Simulation summary

| Formula | Symmetry | Method | Computed energy gap [eV] |
|---|---|---|---|
| Hf3ZrO8 | Pmm2 | PW91 | 4.5 |
| NaLiS2 | P3m1 | GW (G0W0 from PBE) | 2.7 |